Calculated properties

otherwise adsorbate-free GaN(11-20) surface, reaction H2O(g) + C2H5* → OH* + C2H6(g) (exchange with a surface group; the molecule's H atom bonds to the surface group's C atom, and the rest of the molecule stays on the surface) at a surface Ga atom, co-adsorbed H on an adjacent N, slab supercell with 1.14 nm² surface area per side; transition-state theory on ωB97M-V//r2SCAN+rVV10 (remark: not checked against measurements); log10 of the rate of crossing the barrier in s⁻¹ (from the gas at 1 Torr, per free site, 700 °C): 2.2; log10 of the rate of crossing the barrier in s⁻¹ (from the gas at 1 Torr, per free site, 900 °C): 2.2; log10 of the rate of crossing the barrier in s⁻¹ (from the gas at 1 Torr, per free site, 1100 °C): 2.3; log10 of the rate constant of crossing the barrier in s⁻¹ (from the adsorbed state, 700 °C): 5.9; log10 of the rate constant of crossing the barrier in s⁻¹ (from the adsorbed state, 900 °C): 7.2; log10 of the rate constant of crossing the barrier in s⁻¹ (from the adsorbed state, 1100 °C): 8.1